Computed values

We ran r2SCAN+rVV10 with HSE06 band edges on monolayer PtTe2 on Cr(110) (remark: this method failed a lab check: a barrier's change between two contacts, against spectra) and found that its electron barrier is 1.042 eV and its hole barrier is -0.391 eV.